Simulation summary

When Ca on Al's site next to Ca on Al's site in wurtzite AlN (P63mc) (charge +1, spin 3/2, about C1 symmetry, nucleus: Ca with 5 N at 2.16 to 2.73 Å, part of the defect, 2.28 Å from the atom with the most spin) is calculated with r2SCAN on HSE06 geometries (remark: the ground state is unsure; the isotropic part lacks core polarization), the isotropic ⁴³Ca hyperfine coupling a is -4.11 MHz and the anisotropic ⁴³Ca hyperfine constant b (A∥ = a + 2b) is -2.70 MHz.

When N_O–Ca_Y in cubic yttria (charge +1, spin 1/2, on the Y site with 6 O at a mean 2.28 Å, about C1 symmetry, nucleus: Ca with 5 O at 2.27 to 2.33 Å and 1 N at 2.36 Å, part of the defect, 2.36 Å from the atom with the most spin) is calculated with PBEsol on HSE06 geometries (remark: the isotropic part lacks core polarization), the isotropic ⁴³Ca hyperfine coupling a is 1.19 MHz and the anisotropic ⁴³Ca hyperfine constant b (A∥ = a + 2b) is -1.17 MHz.